Computed values

Calculations on Ca$_{2}$Y$_{4}$AlGaO$_{2}$ (I4/mmm, No. 139) with SevenNet-0 (machine-learned potential) yield a G$_{VRH}$ of 37.91 GPa, a Hill Young's modulus E$_{H}$ of 98.61 GPa, a highest zone-center phonon frequency of the computed cell of 365.9 cm⁻¹, a formation energy referenced to the P4/mmm phases of CaY$_{2}$AlO and CaY$_{2}$GaO of -3.994 meV atom⁻¹, a VRH Poisson's ratio of 0.300 and a longitudinal wave velocity of the polycrystalline aggregate of 5.477 km/s.

With GGA-PBEsol, we obtain for BaSrZrMnO$_{6}$ (F-43m, No. 216) (remark: not the ground state) a G$_{VRH}$ of 105.5 GPa, a Hill Young's modulus E$_{H}$ of 264.0 GPa, a highest zone-center phonon frequency of the computed cell of 785.0 cm⁻¹, a largest atomic spin magnetic moment of 2.469 μ_B, a formation energy referenced to the Fm-3m phases of Sr$_{2}$ZrMnO$_{6}$ and Ba$_{2}$ZrMnO$_{6}$ of 4.966 meV atom⁻¹ and a VRH Poisson's ratio of 0.251.

With PET-MAD-S 1.6 (machine-learned potential), we obtain for TlZnCl3 (C2/m) a G$_{VRH}$ of 6.28 GPa, a Hill Young's modulus E$_{H}$ of 16.51 GPa, a VRH Poisson's ratio of 0.315, a longitudinal wave velocity of the polycrystalline aggregate of 2.285 km/s, a polycrystalline shear wave velocity of 1.187 km/s and a θ$_{D}$ from elastic constants of 130.2 K.

With SevenNet-l3i5 (machine-learned potential), we obtain for Sc$_{6}$SeS$_{5}$ (C2/m, No. 12) a G$_{VRH}$ of 31.86 GPa, a Hill Young's modulus E$_{H}$ of 85.65 GPa, a VRH Poisson's ratio of 0.344, a longitudinal wave velocity of the polycrystalline aggregate of 5.889 km/s, a polycrystalline shear wave velocity of 2.869 km/s and a θ$_{D}$ from elastic constants of 364.8 K.

Calculations on LaInZnSe$_{3}$ (P2$_{1}$/m, No. 11) with MACE-MPA-0 (machine-learned potential) yield a G$_{VRH}$ of 14.52 GPa, a Hill Young's modulus E$_{H}$ of 35.75 GPa, a highest zone-center phonon frequency of the computed cell of 197.1 cm⁻¹, a VRH Poisson's ratio of 0.231, a longitudinal wave velocity of the polycrystalline aggregate of 2.902 km/s and a polycrystalline shear wave velocity of 1.717 km/s.

With MACE-MPA-0 (machine-learned potential), we obtain for Mn$_{2}$Fe$_{2}$Ni$_{3}$ (R3m, No. 160) a G$_{VRH}$ of 78.28 GPa, a Hill Young's modulus E$_{H}$ of 198.4 GPa, an elastic stiffness coefficient c$_{11}$ of 247.1 GPa, an elastic stiffness coefficient c$_{12}$ of 74.77 GPa, an elastic stiffness coefficient c$_{13}$ of 71.92 GPa and an elastic stiffness coefficient c$_{33}$ of 363.4 GPa.

Calculations on PdNi$_{4}$ (I4/m, No. 87) with SevenNet-l3i5 (machine-learned potential) yield a G$_{VRH}$ of 60.29 GPa, a Hill Young's modulus E$_{H}$ of 163.6 GPa, an elastic stiffness coefficient c$_{11}$ of 257.0 GPa, an elastic stiffness coefficient c$_{12}$ of 143.3 GPa, an elastic stiffness coefficient c$_{13}$ of 167.2 GPa and an elastic stiffness coefficient c$_{33}$ of 238.1 GPa.

Calculations on Fe$_{2}$BiSbO$_{8}$ (Immm, No. 71) with PET-OMat-S (machine-learned potential) (remark: not the ground state) yield a G$_{VRH}$ of 71.02 GPa, a Hill Young's modulus E$_{H}$ of 185.9 GPa, a highest zone-center phonon frequency of the computed cell of 677.2 cm⁻¹, a formation energy referenced to the Cmmm phases of FeBiO$_{4}$ and FeSbO$_{4}$ of 4.637 meV atom⁻¹, a VRH Poisson's ratio of 0.308 and a longitudinal wave velocity of the polycrystalline aggregate of 6.261 km/s.

With PET-OMat-S (machine-learned potential), we obtain for MgPd$_{8}$ (I4/mmm, No. 139) a G$_{VRH}$ of 41.73 GPa, a Hill Young's modulus E$_{H}$ of 114.3 GPa, an elastic stiffness coefficient c$_{11}$ of 223.4 GPa, an elastic stiffness coefficient c$_{12}$ of 85.45 GPa, an elastic stiffness coefficient c$_{13}$ of 130.3 GPa and an elastic stiffness coefficient c$_{33}$ of 171.3 GPa.

Calculations on Ba2MnO3 (C2/c) with MACE-MPA-0 (machine-learned potential) (remark: not the ground state) yield a G$_{VRH}$ of 29.62 GPa, a Hill Young's modulus E$_{H}$ of 76.43 GPa and a VRH Poisson's ratio of 0.290.

Calculations on Cu2SeTe (I-42d) with PET-MAD-S 1.6 (machine-learned potential) yield a G$_{VRH}$ of 12.94 GPa, a Hill Young's modulus E$_{H}$ of 36.62 GPa, an elastic stiffness coefficient c$_{11}$ of 82.37 GPa, an elastic stiffness coefficient c$_{12}$ of 67.52 GPa, an elastic stiffness coefficient c$_{13}$ of 65.68 GPa and an elastic stiffness coefficient c$_{33}$ of 85.78 GPa.

Calculations on Nb$_{2}$VC$_{2}$ (C2/m, No. 12) with PET-MAD-S 1.6 (machine-learned potential) yield a G$_{VRH}$ of 122.4 GPa, a Hill Young's modulus E$_{H}$ of 310.9 GPa, a VRH Poisson's ratio of 0.270, a longitudinal wave velocity of the polycrystalline aggregate of 7.397 km/s, a polycrystalline shear wave velocity of 4.154 km/s and a θ$_{D}$ from elastic constants of 597.7 K.

With MACE-MPA-0 (machine-learned potential), we obtain for LaZnSi (F222) a G$_{VRH}$ of 50.81 GPa, a Hill Young's modulus E$_{H}$ of 122.6 GPa, an elastic stiffness coefficient c$_{11}$ of 124.5 GPa, an elastic stiffness coefficient c$_{12}$ of 49.38 GPa, an elastic stiffness coefficient c$_{13}$ of 33.41 GPa and an elastic stiffness coefficient c$_{33}$ of 144.4 GPa.

With rVV10, we obtain for InSiTe$_{3}$ (C2/m, No. 12) a G$_{VRH}$ of 12.70 GPa, a Hill Young's modulus E$_{H}$ of 32.83 GPa and a VRH Poisson's ratio of 0.292.

Calculations on Cs$_{3}$RbMg$_{4}$P$_{4}$ (I4mm, No. 107) with PET-OMat-S (machine-learned potential) yield a G$_{VRH}$ of 16.96 GPa, a Hill Young's modulus E$_{H}$ of 40.34 GPa, a highest zone-center phonon frequency of the computed cell of 323.6 cm⁻¹, a formation energy referenced to the P4/nmm phases of CsMgP and RbMgP of 1.984 meV atom⁻¹, a VRH Poisson's ratio of 0.190 and a longitudinal wave velocity of the polycrystalline aggregate of 3.664 km/s.

With HSE06, we obtain for Rb$_{5}$CuBi$_{2}$ (R-3m, No. 166) a G$_{VRH}$ of 4.34 GPa, a Hill Young's modulus E$_{H}$ of 11.78 GPa, an elastic stiffness coefficient c$_{11}$ of 25.91 GPa, an elastic stiffness coefficient c$_{12}$ of 11.33 GPa, an elastic stiffness coefficient c$_{13}$ of 3.75 GPa and an elastic stiffness coefficient c$_{33}$ of 34.62 GPa.